Calculated properties

crystal & theory & work per unit area to separate the interface into two free surfaces [J/m²] & shortest nearest-neighbor distance across the interface [angstrom] & interfacial dipole shift [eV] \\
\hline
Pnma Tl2BeF4(001) on Amm2 BaTiO3(010) & r²SCAN+rVV10 & 0.75 & 2.17 & -0.37 \\